compound  symmetry  case  functional  theoretical electronic band gap [eV]
tetragonal CrBO<sub>4</sub>(100) surface  I-4  film thickness 4.6 Å  DFT (PBEsol)  0.24